Simulation summary

Calculations on Ca4Cu3Zn2P5 (P6_3/mmc, no. 194) with r2SCAN meta-GGA yield an average Ca Bader charge of 1.44 e, an average Cu Bader charge of -0.08 e, an average Zn Bader charge of 0.63 e and an average P Bader charge of -1.36 e.

Calculations on BaAu4In2Ga (R-3m) with r2SCAN meta-GGA yield an average Ba Bader charge of 1.33 e, an average Au Bader charge of -0.78 e, an average In Bader charge of 0.58 e and an average Ga Bader charge of 0.64 e.

Calculations on YHfNi2Al4 (Amm2, no. 38) with r2SCAN meta-GGA yield an average Y Bader charge of 1.56 e, an average Hf Bader charge of 1.32 e, an average Ni Bader charge of -3.12 e and an average Al Bader charge of 0.84 e.

With r2SCAN meta-GGA, we obtain for HfFeIn5 (P4/mmm) an average Hf Bader charge of 1.18 e, an average Fe Bader charge of -0.07 e and an average In Bader charge of -0.22 e.

With r2SCAN meta-GGA, we obtain for Pd2Ag3Au (P-3m1, no. 164) an average Pd Bader charge of -0.09 e, an average Ag Bader charge of 0.15 e and an average Au Bader charge of -0.28 e.

With r2SCAN meta-GGA, we obtain for MoCrFe (R-3m, no. 166) an average Mo Bader charge of 0.21 e, an average Cr Bader charge of 0.08 e and an average Fe Bader charge of -0.29 e.

Calculations on D03 Fe3Ni with r2SCAN meta-GGA yield an average Fe Bader charge of 0.14 e and an average Ni Bader charge of -0.42 e.

Calculations on Ag4HgGe2S7 (Cc, no. 9) with r2SCAN meta-GGA yield an average Ag Bader charge of 0.45 e, an average Hg Bader charge of 0.61 e, an average Ge Bader charge of 1.41 e and an average S Bader charge of -0.75 e.